First-principles data

We ran optB88-vdW//r2SCAN+rVV10 on the reaction NH2* + BuSH → SBu* + NH3 (BuSH = butanethiol) on a-Si2N2O with mixed termination (1.7 NH2 + 3.4 OH + 3.4 NH per nm²) (surface cell area 1.18 nm²) (remark: r2SCAN+rVV10 missed its lab check on barriers; its edge-sharing tetrahedra may be unusually reactive; one patch of a glass that a learned potential made; the slab has a lower form) and found that its activation barrier (from the adsorbed state) is 1.10 eV and its transition-state energy (relative to the separated reactants) is 0.25 eV.
When the etch step (*O)2SiF2 + H2O(g) → (*O)SiF2(OH) + *OH (H2O breaking the Si-O back bond) on amorphous SiO2 surface bearing 4.1 OH per square nanometre (initial bond lengths at one Si site: Si–F 1.58 and 1.58 Å, Si–O 1.59 and 1.61 Å, cell area 1.45 nm²) is calculated with RPBE//r2SCAN+rVV10 (remark: r2SCAN+rVV10 missed its lab check on barriers; one patch of a glass that a learned potential made; one site of one small amorphous model; the reference surface relaxed to a lower form; the surface is metastable, as it has a lower form), the activation barrier (from the adsorbed state) is 0.87 eV, the transition-state energy (relative to the separated reactants) is 0.99 eV, the reverse barrier is 0.87 eV and the overall barrier (largest rise from any state to a later one) is 0.99 eV.
We ran optB88-vdW//r2SCAN+rVV10 on the reaction aniline → NHPh* + H* (by N-H scission) on amino-functionalized HfO2(001) (monoclinic phase, μ-NH2 coverage 3.8/nm², μ-OH coverage 3.8/nm²) (surface cell area 1.06 nm²) (remark: r2SCAN+rVV10 missed its lab check on barriers; the slab has a lower form) and found that its activation barrier (from the adsorbed state) is 0.84 eV and its transition-state energy (relative to the separated reactants) is -0.15 eV.
When the etch step (*Si)2(*SiCl)SiCl + HCl(g) → (*Si)2SiCl2 + *SiHCl (HCl breaking the Si-Si dimer bond; biaxially strained by -2%) on Si(100)-(2×1), with one Cl on each dimer atom (1.14 nm² cell) is calculated with HSE06-D3(BJ)//r2SCAN+rVV10 with a ωB97M-V cluster correction (remark: r2SCAN+rVV10 missed its lab check on barriers), the activation barrier (from the adsorbed state) is 2.06 eV, the transition-state energy (relative to the separated reactants) is 1.91 eV, the reverse barrier is 1.82 eV and the overall barrier (largest rise from any state to a later one) is 2.06 eV.
We ran rev-vdW-DF2//r2SCAN+rVV10 on the reaction SiH4(g) + Cl* → H* + SiH3Cl(g) (exchange with a surface group; the two bonds swap partners) at a surface Si atom on Cl-passivated Si0.5Ge0.5(001)-(2×1) strained to the Si lattice constant (−2.0%) (2.36 nm² supercell) (remark: not checked against measurements; one random arrangement of the alloy) and found that its activation barrier (from the adsorbed state) is 1.42 eV, its transition-state energy (relative to the separated reactants) is 1.30 eV, its reverse barrier (from the adsorbed products) is 1.32 eV and its overall barrier (largest rise from any state to a later one, desorption included) is 1.42 eV.
We ran RPBE//r2SCAN+rVV10 on the reaction GeH4(g) → GeH3* + H* (dissociative adsorption) at the two atoms of one dimer (bare Si and bare Si) on clean Si(001)-2×1, with one C atom in the nearest like top site that isn't bonded to the site (2.36 nm² cell) (remark: r2SCAN+rVV10 missed its lab check on barriers) and found that its activation barrier (from the adsorbed state) is 0.30 eV, its transition-state energy (relative to the separated reactants) is 0.25 eV and its reverse barrier is 2.09 eV.
When the reaction O-H* + MoOF4 → O-MoOF3* + HF on β-Si3N4(0001) with mixed OH/NH termination (6.0 and 6.0 groups per nm², respectively) (surface cell area 1.50 nm²) is calculated with HSE06-D3(BJ)//r2SCAN+rVV10 (remark: r2SCAN+rVV10 missed its lab check on barriers; from a constrained structure, not a true saddle; includes a surface proton's move; the slab has a lower form), the activation barrier (from the adsorbed state) is 1.23 eV.
When the etch step (*Ge)GeCl3 + *Ge-Cl → *Ge-*Ge + GeCl4(g), where the two that stay were already bonded before the step (GeCl4 leaving, with a neighbour's Cl; once the site has reacted with 2 HCl) on mono-Cl-terminated Ge(100)-(2×1) (one Cl bonded to each dimer atom) (1.28 nm² supercell) is calculated with HSE06-D3(BJ)//r2SCAN+rVV10 (remark: r2SCAN+rVV10 missed its lab check on barriers; includes the strain of a crowded layer), the activation barrier is 1.44 eV and the reverse barrier (from the adsorbed products) is 0.57 eV.